First-principles data

crystal & space group & case & functional & remark & result \\
\hline
rutile TiO$_2$ & - & Zn-on-Ti substitution, charge -1, spin 1/2, about Cs symmetry, nucleus: Zn with 6 O at 2.05 to 2.11 Å, part of the defect, 2.11 Å from the atom with the most spin & PBEsol on HSE06 geometries & this charge is never the stable one & quadrupole coupling eQVzz/h of ⁶⁷Zn 4.77 MHz; net spin on the atom (in its Voronoi cell) 0.001 electrons \\
wurtzite AlN & - & Zn-on-Al substitution complexed with a Be-on-Al substitution, charge -1, spin 1/2, about Cs symmetry, nucleus: Zn with 4 N at 1.96 to 2.24 Å, part of the defect, 2.24 Å from the atom with the most spin & r2SCAN on HSE06 geometries & - & quadrupole coupling eQVzz/h of ⁶⁷Zn 49.9 MHz; net spin on the atom (in its Voronoi cell) 0.054 electrons \\
zincite (ZnO) & - & Li-on-Zn substitution complexed with an Ag-on-Zn substitution, charge 0, spin 1, about Cs symmetry, nucleus: Zn with 4 O at 1.95 to 2.01 Å, 3.26 Å from the atom with the most spin & r2SCAN on HSE06 geometries & - & quadrupole coupling eQVzz/h of ⁶⁷Zn 10.7 MHz; net spin on the atom (in its Voronoi cell) 0.009 electrons \\
InGaZnO4 & P2/m & vanadium (V, which isn't a vacancy) on Ga's site, Ga and Zn ordered in rows, charge 0, spin 1, about Cs symmetry, nucleus: Zn with 4 O at 1.98 to 2.00 Å, 3.18 Å from the atom with the most spin, mean of 2 alike & DD-PBE0 on HSE06 geometries & - & quadrupole coupling eQVzz/h of ⁶⁷Zn -5.49 MHz; net spin on the atom (in its Voronoi cell) 0.003 electrons \\
rutile SnO$_2$ & - & Zn-on-Sn substitution complexed with an Al-on-Sn substitution, charge -2, spin 1/2, about Cs symmetry, nucleus: Zn with 5 O at 2.04 to 2.10 Å, part of the defect, 2.35 Å from the atom with the most spin & HSE06 & - & quadrupole coupling eQVzz/h of ⁶⁷Zn 12.2 MHz; field-gradient asymmetry η 0.28; net spin on the atom (in its Voronoi cell) -0.003 electrons; net s spin on the atom (in its PAW sphere) -0.001 electrons; net p spin on the atom (in its PAW sphere) -0.002 electrons; net d spin on the atom (in its PAW sphere) 0.001 electrons \\
cubic Y2O3 & Ia-3 & Zn on Y's site, charge +1, spin 1, on the Y site with 6 O at a mean 2.28 Å, about C2 symmetry, nucleus: Zn with 4 O at 2.00 to 2.17 Å, part of the defect, 2.8 Å from the atom with the most spin & HSE06 & a lower, rearranged state exists & quadrupole coupling eQVzz/h of ⁶⁷Zn -9.85 MHz; field-gradient asymmetry η 0.53; net spin on the atom (in its Voronoi cell) -0.005 electrons; net s spin on the atom (in its PAW sphere) -0.006 electrons; net p spin on the atom (in its PAW sphere) -0.007 electrons; net d spin on the atom (in its PAW sphere) 0.013 electrons \\
c-In$_2$O$_3$ & - & Zn-on-In substitution complexed with a Si-on-In substitution, charge +1, spin 1/2, on the In site with 6 O at a mean 2.19 Å and the In site with 6 O at a mean 2.19 Å, about C1 symmetry, nucleus: Zn with 5 O at 2.03 to 2.21 Å, part of the defect, 4.54 Å from the atom with the most spin & r2SCAN on HSE06 geometries & a lower, rearranged state exists & quadrupole coupling eQVzz/h of ⁶⁷Zn -15.8 MHz; net spin on the atom (in its Voronoi cell) 0.000 electrons \\
diamond (C) & - & Zn at a substitutional site, charge 0, spin 1, about C2v symmetry, nucleus: Zn with 4 C at 1.78 to 1.84 Å, part of the defect, 1.84 Å from the atom with the most spin & HSE06 & - & quadrupole coupling eQVzz/h of ⁶⁷Zn -76.4 MHz; field-gradient asymmetry η 0.33; net spin on the atom (in its Voronoi cell) 0.246 electrons; net s spin on the atom (in its PAW sphere) -0.014 electrons; net p spin on the atom (in its PAW sphere) 0.242 electrons; net d spin on the atom (in its PAW sphere) 0.114 electrons \\